Simulation summary

crystal & space group & system & theory & remark & result \\
\hline
β-Ga2O3 & C2/m, No. 12 & Al atom occupying a Ga lattice site neighboring an O self-interstitial, charge +1, spin 1/2, on the Ga site with 6 O at a mean 2.00 Å, about C1 symmetry, nucleus: O with 3 Ga at 1.79 to 1.92 Å, 3.55 Å from the atom with the most spin & r2SCAN on HSE06 geometries & in a test radical the isotropic part was over 25% off the all-electron value & isotropic hyperfine parameter a for ¹⁷O -3.08 MHz; anisotropic part b of the ¹⁷O hyperfine interaction (A∥ = a_iso + 2b) -3.43 MHz \\
ullmannite-type PdSbS & P213 & r2SCAN structure & HSE06 + Boltzmann transport with a constant relaxation time & the same calculation in r2SCAN missed its lab check on Hall coefficients for a constant mean free path; the mean Hall coefficient's sign depends on the scattering that is assumed & ordinary R_H (295 K, B → 0) -9.66 ×10⁻¹⁰ m³/C \\
bare (110)-oriented molybdenum surface & - & C atom (in C12H11Mo; bonded to H, 2 C and Mo, and to Mo of the surface; C-C 1.43 to 1.45 Å, C-Mo 2.22 Å, C-surface Mo 2.35 Å) of reacted Mo(C6H6)2 (split into C12H11Mo (on Mo) and H (on Mo)), θ = 0.89 nm⁻² & RPBE ΔSCF on r2SCAN+rVV10 geometries & its lab check passed, but had no case like this; other products may be lower & binding energy E_b of the carbon 1s level with respect to the Fermi energy after calibration to one experimental line 284.68 eV \\
InGaZnO4 quenched into the amorphous state at 270 K ps⁻¹ & - & O atom (bonded to 1 In, 1 Ga and 2 Zn; to 2 In, 1 Ga and 1 Zn without the defect; 3.74 Å from the defect) at interstitial H (charge -1; as a hydroxyl; nearest metals Ga at 2.5 Å, Zn at 2.6 Å, Zn at 2.7 Å, In at 2.7 Å and Zn at 2.8 Å) & LAK on r2SCAN geometries & such values missed their lab check; a learned potential made the glass; it may ionize in a larger cell; metals trap two of the electrons, and in HSE06 such forms are almost never as stable as charge +1; includes a lasting rearrangement of the glass & ¹⁷O quadrupole coupling C_Q (eQV_zz/h) -2.85 MHz \\
Be-Zr co-doped wurtzite AlN with 4.17% Be and 4.17% Zr on the cation sites & - & σ = 0, monodomain, single SQS configuration, Al44Be2Zr2N48 & DFT (PBEsol) & not checked against measurements & elastic modulus C11 358 GPa; elastic modulus C12 136 GPa; elastic modulus C13 113 GPa; elastic modulus C33 324 GPa; elastic modulus C44 106 GPa \\
substitutional Ru on the Al site at the 52.2° Σ75 (3 -4 0)/(2 -11 10) asymmetric grain boundary in CsCl-type RuAl & - & lowest-energy candidate structure, antisites per unit area: 1.5 nm⁻² & PBEsol + Landauer transport & the same calculation in r2SCAN missed its lab check on pure metals' clean boundaries; without spin, though a magnetic state lies lower & specific resistance 1.30 fΩ m²; R̄ (incident from (3 -4 0) grain) 63.9 %; R̄ (incident from (2 -11 10) grain) 64.0 %; areal Landauer conductance 0.4918 ×10¹⁵ S/m² \\
amorphous oxide with a metal composition of In:Ga:Zn = 1:3:6 & - & Ga atom (bonded to 5 O; to 4 O without the defect; 2.67 Å from the defect) at interstitial H (charge -1; as a hydroxyl; nearest metals Zn at 2.4 Å, Zn at 2.4 Å, Zn at 2.6 Å, Ga at 2.7 Å and Ga at 2.8 Å) & HSE06 on r2SCAN geometries & such values missed their lab check; a learned potential made the glass; metals trap two of the electrons, and in HSE06 such forms are almost never as stable as charge +1; includes a lasting rearrangement of the glass & C_Q (e²qQ/h) of ⁷¹Ga -16.5 MHz \\
clean CoSi2(111) surface with Si–Co–Si trilayer termination & - & O atom (bonded to H and Si, and to Si of the surface) of intact adsorbed SiMe3(OH), θ = 0.91 nm⁻² & r2SCAN on r2SCAN+rVV10 geometries & - & ground-state Bader charge of O -1.55 e; Bader charge of O with the core hole (hole charge included) -1.05 e; Bader electrons gained by the adsorbate upon core-hole creation (overestimates the charge transfer) 0.41 \\
lanthanum–yttrium co-doped tetragonal ZrO2 (P42/nmc), on 6.25% and 6.25% of cation sites respectively, with 3.12% of O sites vacant as compensation & - & unstressed, disorder represented by a single Zr28La2Y2O62 quasirandom cell & DFT (r2SCAN) & the same calculation in r2SCAN+rVV10 missed its lab check; the tetragonal cell is distorted, and is tetragonal only on average & mean static dielectric constant at fixed strain 40.8; smallest principal value of ε_r^S (static) 24.4; intermediate principal static dielectric constant at constant strain 40.4; largest principal static relative permittivity ε^S 57.5 \\
TaSi2 & P6222 & Si vacancy & r2SCAN + dilute-defect thermodynamics & not checked against measurements & effective defect formation energy in the stoichiometric compound at low temperature 1.95 eV \\
otherwise H-covered Ge(110) & - & reaction SiH3CH3(g) → SiH2CH3* + H* (dissociative adsorption) at two bonded surface atoms (bare Ge and bare Ge), 1.36 nm² cell & HSE06-D3(BJ)//r2SCAN+rVV10 & r2SCAN+rVV10 missed its lab check on barriers & activation barrier relative to the adsorbed state 0.79 eV; ΔE‡ measured from the infinitely separated reactants 0.24 eV; E_a,rev 2.06 eV; overall energy barrier (largest rise from any state to a later one) 0.79 eV \\
oxidation of the Si–Si bond in the silicon cluster model SiH2(OH)-SiF3 by HO2⁻ in aqueous solution & - & 3 additional explicit water molecules, 1 M etchant, stepwise oxidation & r2SCAN-D4/SMD//B3LYP-D4 & this method missed its lab check & Gibbs energy of activation at 25 °C taken as the largest increase from the reactants or any preceding minimum 4.9 kJ mol⁻¹; log10(k_Eyring/s⁻¹) per bond at 25 °C with 1 mol/L etchant 11.9 \\